At the r2SCAN+rVV10 level, TiP2S8 in P-4n2 shows a highest phonon frequency of 662 cm-1, a highest longitudinal phonon frequency at gamma of 662 cm-1, a mean phonon frequency of 277 cm-1, a Debye temperature of the mean phonon frequency of 531 K, a widest phonon gap of 58 cm-1 and a zero point energy of 51.4 meV/atom.

At the r2SCAN with spin–orbit coupling level, valence-band holes in Sr3TeS2 in P-3m1 shows a Seebeck coefficient at 600 K (doping 1e+18 per cm³) of 551 μV/K, a Seebeck coefficient at 600 K (doping 1e+19 per cm³) of 354 μV/K, a Seebeck coefficient at 600 K (doping 1e+20 per cm³) of 165 μV/K and a Seebeck coefficient at 600 K (doping 1e+21 per cm³) of 51 μV/K.